Crystal	Space group	System	Functional	Remark	Result
PtS	P42/mmc	-1% biaxial strain in the (001) plane	DFT (PBEsol)	-	transverse wave speed cT in a polycrystalline solid 1.792 km s⁻¹; elastic Debye temperature θD 230.2 K
Au4Al3Ga5	P-43m	-	PET-OMAD-S (machine-learned potential)	-	transverse wave speed cT in a polycrystalline solid 1.377 km s⁻¹; elastic Debye temperature θD 176.2 K
KLi3Br4	Pm-3m	-	DFT (PBE)	-	transverse wave speed cT in a polycrystalline solid 1.977 km s⁻¹; elastic Debye temperature θD 219.4 K
InI	Cmcm	external pressure of 2 GPa	DFT (PBEsol)	-	transverse wave speed cT in a polycrystalline solid 1.525 km s⁻¹; elastic Debye temperature θD 159.7 K
Ti4C3N	Pm-3m	-	PET-OMAD-S (machine-learned potential)	-	transverse wave speed cT in a polycrystalline solid 5.696 km s⁻¹; elastic Debye temperature θD 881.0 K
Ba4S3O	Pm-3m	-	DFT (PBEsol)	-	transverse wave speed cT in a polycrystalline solid 2.450 km s⁻¹; elastic Debye temperature θD 262.5 K
ZnCdC2O6	R-3	-	DFT (PBEsol)	-	transverse wave speed cT in a polycrystalline solid 3.042 km s⁻¹; elastic Debye temperature θD 466.0 K
Rb2IBr	P4/mmm	-	DFT (PBEsol)	-	transverse wave speed cT in a polycrystalline solid 1.302 km s⁻¹; elastic Debye temperature θD 121.9 K
Na2In2SeS3	Cm	-	PET-OMAD-S (machine-learned potential)	-	transverse wave speed cT in a polycrystalline solid 2.522 km s⁻¹; elastic Debye temperature θD 299.8 K
Sr4TeSe3	Pm-3m	-	PET-OMAD-S (machine-learned potential)	-	transverse wave speed cT in a polycrystalline solid 2.341 km s⁻¹; elastic Debye temperature θD 245.5 K
NbMo2B6	R-3m	-	PET-OMAD-S (machine-learned potential)	-	transverse wave speed cT in a polycrystalline solid 4.793 km s⁻¹; elastic Debye temperature θD 767.3 K
ScTi3N4	Pm-3m	-	PET-OMAD-S (machine-learned potential)	-	transverse wave speed cT in a polycrystalline solid 5.852 km s⁻¹; elastic Debye temperature θD 903.7 K
HfTi3N4	Pm-3m	-	PET-OMAD-S (machine-learned potential)	-	transverse wave speed cT in a polycrystalline solid 4.415 km s⁻¹; elastic Debye temperature θD 678.8 K
Mg2SiGeO6	R3	-	PET-OMAD-S (machine-learned potential)	-	transverse wave speed cT in a polycrystalline solid 4.959 km s⁻¹; elastic Debye temperature θD 779.5 K
BaSiF6	R-3m	-	r2SCAN meta-GGA	doubtful: two programs disagree under PBEsol	transverse wave speed cT in a polycrystalline solid 2.578 km s⁻¹
ZnHg3S4	P-43m	-	DFT (PBEsol)	-	transverse wave speed cT in a polycrystalline solid 1.646 km s⁻¹; elastic Debye temperature θD 192.2 K
Al2AsSb	P-4m2	-	DFT (PBEsol)	-	transverse wave speed cT in a polycrystalline solid 2.879 km s⁻¹; elastic Debye temperature θD 322.0 K
MgTiB4	Pmmm	-	PET-OMAD-S (machine-learned potential)	-	transverse wave speed cT in a polycrystalline solid 7.150 km s⁻¹; elastic Debye temperature θD 1126 K
delafossite AgInO2	-	(0001) biaxial strain, ε = +3%	DFT (PBEsol)	-	transverse wave speed cT in a polycrystalline solid 2.102 km s⁻¹; elastic Debye temperature θD 284.7 K
B2NP	P-4m2	-	GFN1-xTB (tight binding)	-	transverse wave speed cT in a polycrystalline solid 7.823 km s⁻¹; elastic Debye temperature θD 1240 K
CdAlInSe4	I-4	-	DFT (PBEsol)	-	transverse wave speed cT in a polycrystalline solid 1.895 km s⁻¹; elastic Debye temperature θD 210.5 K
KLiBr2	P4/mmm	-	DFT (PBEsol)	-	transverse wave speed cT in a polycrystalline solid 1.882 km s⁻¹; elastic Debye temperature θD 203.6 K
GaAlN2	P3m1	-	DFT (PBEsol)	-	transverse wave speed cT in a polycrystalline solid 4.871 km s⁻¹; elastic Debye temperature θD 726.3 K
Zn3HgS4	P-43m	-	DFT (PBEsol)	-	transverse wave speed cT in a polycrystalline solid 2.281 km s⁻¹; elastic Debye temperature θD 278.1 K
PtAu	P4/mmm	-	DFT (PBEsol)	-	transverse wave speed cT in a polycrystalline solid 1.423 km s⁻¹; elastic Debye temperature θD 190.9 K